DFT results

According to HSE06, the V(C)-Be(C) complex in carbon (C) in No. 227 (charge +1, spin 1/2, about Cs symmetry, nucleus: C with 3 C at 1.51 to 1.53 Å and 1 Be at 1.95 Å, 2.67 Å from the atom with the most spin, mean of 2 alike) (remark: may not be the lowest state of this charge) has a ¹³C hyperfine A-tensor eigenvalue closest to zero of 18.8 MHz, a ¹³C hyperfine principal value A_2 (intermediate in magnitude) of 19.3 MHz, a ¹³C hyperfine principal value A_zz (largest in magnitude) of 37.5 MHz and a core polarisation term of the ¹³C isotropic HFCC of -6.17 MHz.
At the HSE06 level, an Ag(Si) center in 4H-silicon carbide (4H polytype, charge +1, spin 1, on the hexagonal site of Si, about C1 symmetry, nucleus: C with 4 Si at 1.87 to 1.89 Å, 2.9 Å from the atom with the most spin) shows a ¹³C hyperfine A-tensor eigenvalue closest to zero of 5.13 MHz, a ¹³C hyperfine principal value A_2 (intermediate in magnitude) of 5.23 MHz, a ¹³C hyperfine principal value A_zz (largest in magnitude) of 12.3 MHz and a core polarisation term of the ¹³C isotropic HFCC of -2.42 MHz.